Simulation summary

ScMg2Sb (P4/mmm, No. 123) by r2SCAN -> imaginary part of the interband dielectric function at 3 eV 15, imaginary part of the interband dielectric function at 5 eV 9.1
C11H18Cl3N3O3 (Pc, No. 7) by r2SCAN+rVV10 -> formation enthalpy -0.35 eV atom⁻¹
VCo2Pt3 (Cmmm, No. 65) by r2SCAN -> μ_0M_s 0.42 T, Fermi-level spin polarization -42 %
SrAu4Al4 (I4/m, No. 87) by r2SCAN -> imaginary part of the interband dielectric function at 3 eV 14, imaginary part of the interband dielectric function at 5 eV 4.8